When In3AlN4 (P-43m) (+2% biaxial strain in the (001) plane) is calculated with r²SCAN, the density is 6.190 g/cm³, the mean distance to the nearest neighbour is 2.018 Å, the shortest distance from Al to its first shell of neighbours is 1.926 Å, the longest distance from Al to its first shell of neighbours is 1.926 Å and the strain normal to the (001) plane is -2.597 %.
We ran r²SCAN on In4PAsN2 (P-42m, no. 111) and found that its density is 5.922 g/cm³, its mean distance to the nearest neighbour is 2.319 Å, its lattice constant a is 5.510 Å, its lattice constant c is 5.478 Å and its mean distance from the N site to its 4 nearest neighbours is 2.248 Å.
When Ag2GeSeTe2 (Cmc21, no. 36) is calculated with r²SCAN, the density is 5.861 g/cm³, the mean distance to the nearest neighbour is 2.560 Å, the lattice constant a is 13.26 Å, the lattice constant b is 7.536 Å, the lattice constant c is 7.062 Å and the mean distance from the Ge site to its 4 nearest neighbours is 2.529 Å.
When Sc2STeSe (P2/m, no. 10) is calculated with r2SCAN+rVV10, the density is 4.429 g/cm³, the mean distance to the nearest neighbour is 2.667 Å, the lattice constant a is 6.663 Å, the lattice constant b is 3.856 Å, the lattice constant c is 9.782 Å and the β of the conventional cell is 101.4 °.
When BaAgO2 (P4/mmm, no. 123) is calculated with PBEsol, the density is 7.072 g/cm³, the mean distance to the nearest neighbour is 2.285 Å, the lattice constant a is 4.233 Å, the lattice constant c is 3.632 Å and the mean distance from the Ba site to its 8 nearest neighbours is 2.789 Å.
We ran r²SCAN on Pd3Si2 (R-3m, no. 166) and found that its density is 8.707 g/cm³, its mean distance to the nearest neighbour is 2.468 Å, its lattice constant a is 2.894 Å, its lattice constant c is 29.61 Å and its mean distance from the Pd site to its 12 nearest neighbours is 2.769 Å.
We ran r²SCAN on Mg3CuAl3Si2 (P-62m, no. 189) and found that its density is 3.002 g/cm³, its mean distance to the nearest neighbour is 2.596 Å, its lattice constant a is 6.618 Å, its lattice constant c is 3.990 Å and its mean distance from the Cu site to its 9 nearest neighbours is 2.600 Å.
When SrCdZn (P4/nmm, no. 129) is calculated with r²SCAN, the density is 5.385 g/cm³, the mean distance to the nearest neighbour is 3.017 Å, the lattice constant a is 4.602 Å, the lattice constant c is 7.729 Å and the mean distance from the Cd site to its 12 nearest neighbours is 3.182 Å.
When Na2SnAs2 (P-3m1, no. 164) is calculated with r²SCAN, the density is 4.340 g/cm³, the mean distance to the nearest neighbour is 2.825 Å, the lattice constant a is 4.258 Å, the lattice constant c is 7.665 Å and the mean distance from the Sn site to its 6 nearest neighbours is 2.870 Å.
When PdTa2S4Se2 (C2/m) is calculated with r2SCAN+D3(BJ), the density is 6.883 g/cm³, the mean distance to the nearest neighbour is 2.425 Å, the lattice constant a is 12.15 Å, the lattice constant b is 3.302 Å, the lattice constant c is 9.983 Å and the β of the conventional cell is 114.7 °.
We ran PBEsol on Ta4ZrNb (P2/m, no. 10) and found that its density is 13.76 g/cm³, its mean distance to the nearest neighbour is 2.842 Å, its mean distance from Nb to its 8 nearest neighbours is 2.906 Å and its mean distance from Zr to its 8 nearest neighbours is 2.906 Å.
When WHf2S2Se4 (C2, no. 5) is calculated with r2SCAN+rVV10, the density is 7.572 g/cm³, the mean distance to the nearest neighbour is 2.519 Å, the lattice constant a is 6.173 Å, the lattice constant b is 10.65 Å, the lattice constant c is 6.145 Å and the β of the conventional cell is 90.11 °.
We ran r²SCAN on BaPdAgGa (R3m, no. 160) and found that its density is 6.971 g/cm³, its mean distance to the nearest neighbour is 2.817 Å, its lattice constant a is 4.510 Å, its lattice constant c is 17.09 Å and its mean distance from the Ga site to its 6 nearest neighbours is 2.663 Å.
When Sc6TeSe12 (R-3) is calculated with r²SCAN, the density is 4.806 g/cm³, the mean distance to the nearest neighbour is 2.705 Å, the lattice constant a is 11.98 Å, the lattice constant c is 11.22 Å and the mean distance from the Se site to its first shell of neighbours is 2.742 Å.
When YNaSTe (Cmmm, no. 65) is calculated with r²SCAN, the density is 4.258 g/cm³, the mean distance to the nearest neighbour is 2.856 Å, the lattice constant a is 9.173 Å, the lattice constant b is 10.99 Å, the lattice constant c is 4.203 Å and the mean distance from Te to its 7 nearest neighbours is 3.143 Å.
When Ti3Cu (Pm-3n, no. 223) is calculated with r²SCAN, the density is 5.578 g/cm³, the mean distance to the nearest neighbour is 2.562 Å, the lattice constant a is 4.978 Å and the mean distance from the Cu site to its 12 nearest neighbours is 2.783 Å.